{"compound": "monoclinic Co5Cs2O10", "space_group": "C2/m", "method": "r²SCAN+U", "formation energy [eV per atom]": -1.16}
{"compound": "KCuCd3S4", "space_group": "R3m", "method": "HSEsol", "formation energy [eV per atom]": -0.79}
{"compound": "K2MoTeF5", "space_group": "P-1", "method": "r²SCAN+U", "formation energy [eV per atom]": -2.56}
{"compound": "monoclinic Co3Na2O6", "space_group": "C2/m", "method": "r²SCAN", "formation energy [eV per atom]": -1.52}
{"compound": "tetragonal Re2SnBa3O9", "space_group": "P4/mmm", "method": "r²SCAN", "formation energy [eV per atom]": -2.35}
{"compound": "monoclinic potassium hexachloromolybdate(IV)", "space_group": "C2/m", "method": "r²SCAN+U+rVV10", "formation energy [eV per atom]": -1.67, "experiment": "K2MoCl6 (Fm-3m): formation enthalpy -1475 kJ/mol (single crystal, 298 K)"}
{"compound": "hexagonal PbZn3Rh2Mg2", "space_group": "P6_3/mmc", "system": "no spin", "method": "r²SCAN", "formation energy [eV per atom]": -0.21}
{"compound": "orthorhombic BaLiCl3", "space_group": "Cmcm", "method": "r²SCAN+rVV10", "formation energy [eV per atom]": -2.63}